compound; symmetry; case; theory; remark; result
4H-SiC; P63mc; Ti on Si's site next to interstitial C, in its lowest form at each charge; r²SCAN; not checked against measurements; "relaxation volume (charge +2, Fermi level at the valence band top) 14.8 Å³; relaxation volume (charge +2, Fermi level at the conduction band bottom) 15.6 Å³; slope of the formation energy with tensile biaxial strain in the (001) plane (charge +2, Fermi level at the valence band top) -629 meV/%; slope of the formation energy with tensile strain under uniaxial stress along [100] (charge +2, Fermi level at the valence band top, minimum over orientations) -273 meV/%; slope of the formation energy with tensile strain under uniaxial stress along [100] (charge +2, Fermi level at the valence band top, maximum over orientations) -209 meV/%"
orthorhombic HfO2 (hafnium oxide); No. 29; Ta_Hf–Al_Hf complex, in its lowest form at each charge; r²SCAN; not checked against measurements; "relaxation volume (charge -1, Fermi level at the valence band top) -3.2 Å³; relaxation volume (charge -1, Fermi level at the conduction band bottom) -5.0 Å³"
diamond cubic silicon; -; Se_Si–N_Si complex, in its lowest form at each charge; DD-r²SCAN; -; "relaxation volume (charge 0) -17.8 Å³; slope of the formation energy with tensile biaxial strain in the (001) plane (charge 0) 139 meV/%; slope of the formation energy with tensile strain under uniaxial stress along [110] (charge 0, minimum over orientations) -1 meV/%; slope of the formation energy with tensile strain under uniaxial stress along [110] (charge 0, maximum over orientations) 132 meV/%"
α-quartz silica; -; Ga_Si–Ga_Si complex, in its lowest form at each charge; HSE06; "the pair may not be bound; not checked against measurements"; "relaxation volume (charge -2, Fermi level at the valence band top) 16.6 Å³; relaxation volume (charge -2, Fermi level at the conduction band bottom) -17.1 Å³; slope of the formation energy with tensile biaxial strain in the (001) plane (charge -2, Fermi level at the valence band top) -77 meV/%; slope of the formation energy with tensile strain under uniaxial stress along [100] (charge -2, Fermi level at the valence band top, minimum over orientations) -51 meV/%; slope of the formation energy with tensile strain under uniaxial stress along [100] (charge -2, Fermi level at the valence band top, maximum over orientations) -28 meV/%"